Measurements on Pb0.5Sr0.5TiO3 (alloy) find an optical gap of 3.55 eV (film). r2SCAN predicts that SrPbTi2O6 (R3, no. 146) has a calculated band gap Eg of 2.7 eV. r2SCAN+rVV10 predicts that hexagonal antiperovskite Ba3SbN has a net magnetization of 0.0 μ_B/atom. r2SCAN+rVV10 predicts that Na2BaCdBi2 (Pmc21, no. 26) has a V/N of 32 Å^3/atom. PBE predicts that LaScS3 (Pnma, no. 62) has a formation energy per atom of -2.1 eV/atom.